DFT results

PdNi2Ga (#123) (+1.6% biaxial strain in the (110) plane) was studied in GGA-PBEsol, where its magnetic moment equals 0.2 μB/atom.

LaAuO2 (#166) was studied in DD-PBE0, where its calculated band gap equals 4.1 eV.

Within rSCAN, Al3BN2P2 (#8) is found to have an electron effective mass of 0.53 m_e.

Within HSE, Be4Mg3Se2Te5 (#160) (remark: doubtful) is found to have an electron effective mass of 0.25 m_e.